First-principles data

Ba2Ti2O5 in P4/mmm, neutral point defect V_Ba (8-fold site), 36-atom supercell, referenced to the pure elements / r2SCAN+SOC (remark: doubtful: it includes the strain energy of another functional's geometry) / ΔEf 3.66 eV
Rb2NaVF6 in Fm-3m, neutral point defect Na_i, 30-atom supercell, referenced to the pure elements / AM05 (remark: doubtful: it includes the strain energy of another functional's geometry) / ΔEf 0.95 eV
B6PAs3Sb2 in P3m1, neutral O interstitial, 48-atom cell, from the pure elements / HSE06 (remark: doubtful: it includes the strain energy of another functional's geometry) / ΔEf -2.00 eV
KAcCl4 in P4/mmm, neutral point defect H_i, 24-atom supercell, referenced to the pure elements / r2SCAN / ΔEf 2.20 eV
CsLiTlBi in R3m, neutral point defect V_Li, 32-atom supercell, referenced to the pure elements / r2SCAN+SOC (remark: doubtful: it includes the strain energy of another functional's geometry) / ΔEf 0.89 eV
InGa3P3As in Pm, neutral Ga vacancy (site 3 of 3), 32-atom cell, from the pure elements / PBEsol / ΔEf 3.78 eV
Sr2Rh4ZnSn3 in P-4m2, neutral point defect Zn_Sn (4-fold site), 30-atom supercell, referenced to the pure elements / PBEsol / ΔEf 0.77 eV
Sc4In3N7 in Immm, neutral point defect V_Sc (site 1 of 2), 28-atom supercell, referenced to the pure elements / PBEsol / ΔEf 9.40 eV